DFT results

At the PBEsol on r²SCAN geometries level, Bi on N's site at the prismatic stacking fault on (11-20) in AlN in P63mc (with a shift of 1/2[1-101], charge 0) (remark: not checked against measurements) shows a segregation energy at the site closest to the fault plane (negative = bound) of -1.693 eV.
At the rev-vdW-DF2 level, I in place of one Si atom 1.4 Å below the Si-terminated MnP-type RhSi(011) surface (axes b < a < c) (remark: this method missed its lab check on pure metals; metastable, as the impurity lies over 1 eV lower away from the site; reference state: a whole plane shifted sideways, so it may depend on the slab's size) shows a segregation energy relative to the equivalent site 4.2 Å below the surface (negative if this site is favored) of -0.13 eV.
At the r²SCAN level, Sc_Ga at the ISF on the (111) plane in GaSb in F-43m, #216 (q = 0) (remark: not checked against measurements) shows a segregation energy at the site closest to the fault plane (negative = bound) of -0.121 eV and a Δγ per 1% of sites (dilute random solution estimate) of -1.8 mJ/m².
At the r²SCAN level, F interstitial at the (0001) I2 stacking fault in Ru in P63/mmc, #194 (remark: not checked against measurements) shows a segregation energy at the lowest-energy site in the fault (negative = bound) of -1.762 eV.
According to RPBE on r²SCAN geometries, W_Cu at the ISF on the (111) plane in Cu in Fm-3m, #225 (remark: not checked against measurements) has a segregation energy at the site closest to the fault plane (negative = bound) of 0.058 eV and a minimum segregation energy among sites near the fault, negative if attractive of -0.011 eV.
According to r²SCAN (VASP), sulfur occupying the silicon site at a triple Shockley fault with (5,3) stacking on the (0001) plane of SiC in P63mc, #186 (4H, Zhdanov sequence towards the Si face, q = 0) (remark: not checked against measurements; a lower structure may be missing) has a ΔE_seg = E(site nearest fault plane) − E(bulk cubic site) of -0.142 eV.
At the r²SCAN level, Ag on Ti's site at the I2 stacking fault on (0001) in Ti in P63/mmc (remark: not checked against measurements; this method probably overstates the magnetism) shows a segregation energy at the site closest to the fault plane (negative = bound) of -0.293 eV.
At the r²SCAN level, Ga_In at the (110) APB in InP in F-43m, #216 (after a lateral shift from the ideal structure, charge state 0) (remark: not checked against measurements; the reference site may not be converged) shows a segregation energy at the site closest to the fault plane (negative = bound) of -0.049 eV.
At the PBEsol on rescaled r²SCAN geometries (VASP) level, Hf on Si's site at the extrinsic stacking fault on (111) in Si in Fd-3m (charge 0) (remark: not checked against measurements; a lower structure may be missing) shows a segregation energy at the site closest to the fault plane (negative = bound) of -0.723 eV.
According to HSE06 on r²SCAN geometries, Hg on Zn's site at the intrinsic stacking fault on (111) in ZnSe in F-43m (charge 0) (remark: not checked against measurements) has a segregation energy at the site closest to the fault plane (negative = bound) of -0.007 eV.
At the PBEsol on r²SCAN geometries level, Zn substituting for Ag at the unstable stacking fault for 1/6[11-2] slip on (111) in Ag in Fm-3m, #225 (remark: not checked against measurements) shows a segregation energy at the site closest to the fault plane (negative = bound) of -0.014 eV.
At the PBEsol on r²SCAN geometries level, Au substituting for Mo at the unstable stacking fault for 1/2[11-1] slip on (112) in Mo in Im-3m, #229 (remark: not checked against measurements) shows a segregation energy at the site closest to the fault plane (negative = bound) of -1.106 eV.
At the HSE06 on r²SCAN geometries level, Cd on Zn's site at the inversion domain boundary of the type IDB* on (10-10) in ZnO in P63mc (charge 0) (remark: not checked against measurements) shows a segregation energy at the site closest to the fault plane (negative = bound) of -0.018 eV.
According to r²SCAN+rVV10 on rescaled rev-vdW-DF2 geometries, S in place of one Cu atom 1.0 Å below the Al-terminated θ-CuAl2(001) surface (S relaxes off the site) (remark: the same calculation in rev-vdW-DF2 missed its lab check on pure metals; reference state: a host atom moved far off its site) has a segregation energy relative to the equivalent site 3.5 Å below the surface (negative if this site is favored) of -2.73 eV.
At the BEEF-vdW on rescaled rev-vdW-DF2 geometries level, Co/Si-terminated CoSi(100) with one Co atom 0.1 Å below the surface replaced by Cu (remark: the same calculation in rev-vdW-DF2 missed its lab check on pure metals) shows a segregation energy relative to the equivalent site 4.3 Å below the surface (negative if this site is favored) of -0.94 eV.
According to r²SCAN, Mn on Al's site at the top of the slip by 1/6[11-2] on (111) in Al in Fm-3m (remark: not checked against measurements) has a segregation energy at the site closest to the fault plane (negative = bound) of 0.051 eV, a minimum segregation energy among sites near the fault, negative if attractive of 0.001 eV and a Δγ per 1% of sites (dilute random solution estimate) of 3.4 mJ/m².
At the r²SCAN level, aluminum on a gallium site at an I2-type (0001) stacking fault in GaN in P63mc, #186 (q = 0) (remark: not checked against measurements) shows a segregation energy at the site closest to the fault plane (negative = bound) of 0.016 eV, a minimum segregation energy among sites near the fault, negative if attractive of 0.001 eV and a Δγ per 1% of sites (dilute random solution estimate) of 0.5 mJ/m².
According to PBEsol on rescaled r²SCAN geometries (VASP), As_Sb at the ISF on the (111) plane in InSb in F-43m, #216 (q = 0) (remark: not checked against measurements) has a segregation energy at the site closest to the fault plane (negative = bound) of 0.011 eV and a minimum segregation energy among sites near the fault, negative if attractive of 0.008 eV.
At the RPBE on r²SCAN geometries level, Ga substituting for W at the (112) coherent twin boundary in W in Im-3m, #229 (remark: not checked against measurements) shows a segregation energy at the site closest to the fault plane (negative = bound) of 0.048 eV and a minimum segregation energy among sites near the fault, negative if attractive of -0.299 eV.
According to PBEsol on r²SCAN geometries, Mo substituting for Au at the (111) coherent twin boundary in Au in Fm-3m, #225 (remark: not checked against measurements; this method finds another magnetic state) has a segregation energy at the site closest to the fault plane (negative = bound) of 0.090 eV and a minimum segregation energy among sites near the fault, negative if attractive of 0.045 eV.
According to r²SCAN (VASP), Cu on Al's site at the antiphase boundary on (111) in Al3Sc in Pm-3m (with a shift of 1/2[1-10]) (remark: not checked against measurements) has a segregation energy at the site closest to the fault plane (negative = bound) of 0.260 eV, a minimum segregation energy among sites near the fault, negative if attractive of 0.135 eV and a change in the fault energy per 1% of sites (of the Al sites, estimated for a dilute random solution) of 11.6 mJ/m².
According to RPBE on rescaled rev-vdW-DF2 geometries, Ni/Si-terminated NiSi(111) with one Ni atom 1.7 Å below the surface replaced by Sb (lattice parameters b < a < c, Sb moves off the lattice site on relaxation) (remark: the same calculation in rev-vdW-DF2 missed its lab check on pure metals; a host atom moved far off its site; metastable, as the impurity lies over 1 eV lower away from the site; reference state: metastable, as a structure with a displaced host atom lies over 1 eV lower) has a segregation energy relative to the equivalent site 4.0 Å below the surface (negative if this site is favored) of -1.31 eV.
According to RPBE on r²SCAN geometries, P replacing Si at a stacking fault with (001) fault plane in TiSi2 in Fddd, #70 (fault vector 1/4[110], cell axes ordered b < a < c) (remark: not checked against measurements) has a segregation energy at the site closest to the fault plane (negative = bound) of -0.053 eV.
At the PBEsol on r²SCAN geometries level, magnesium on a zirconium site at a coherent twin boundary on (111) passing through the cation plane in ZrN in Fm-3m, #225 (remark: not checked against measurements; the reference site may not be converged) shows a segregation energy at the site closest to the fault plane (negative = bound) of 0.813 eV and a minimum segregation energy among sites near the fault, negative if attractive of -0.051 eV.